r2SCAN on r2SCAN+rVV10 geometries gives a surface O atom (bonded to H and In, and to Al of the adsorbate; 0.4 Å above the adsorbate-free surface's top heavy atom) beside the adsorbed product of the step O-H* + AlMe3 → O-AlMe2* + CH4 on a-InGaZnO<sub>4</sub> functionalized with OH at 6.9 groups/nm² (coverage 0.86 per nm²) (remark: one small patch, and a learned potential made the glass; the surface is metastable, as it has a lower form; the product may have lower forms) a ground-state QTAIM charge of O of -1.39 e and a Bader charge of O with the core hole (hole charge included) of -0.83 e.
r2SCAN gives Ga on Sn's site next to a vacancy of O in rutile SnO2 (P42/mnm) (charge +1, atom: O with 1 Ga at 1.98 Å and 2 Sn at 2.06 to 2.07 Å, 2.0 Å from the defect) an O Bader charge q (ground state) of -1.28 e and a defect-induced change in the Bader charge on oxygen of 0.01 e.